DFT results

Crystal & Space group & Method & Formation energy [eV atom⁻¹] & experiment \\
\hline
CoMoC$_{2}$O$_{4}$N$_{2}$H$_{8}$ & #14 & r²SCAN+rVV10 & -0.8 & - \\
Dy$_{2}$AsS & #59 & r²SCAN+rVV10 & -2.1 & - \\
Zr$_{2}$Co$_{2}$In & #127 & r2SCAN meta-GGA & -0.3 & - \\
Rh16W7SeO48 & Fmmm & r2SCAN meta-GGA & -1.4 & - \\
BaCu$_{6}$Ge$_{2}$S$_{8}$ & #57 & HSE06 hybrid DFT & -0.7 & - \\
AuHg4I2 & I4/mmm & r²SCAN+rVV10 & -0.1 & - \\
HfZrSb & Pnma & r2SCAN meta-GGA & -0.6 & - \\
akimotoite (magnesium metasilicate) & #148 & r2SCAN meta-GGA & -3.0 & formation enthalpy -1509 kJ/mol, or -3.128 eV/atom (akimotoite, 298 K) \\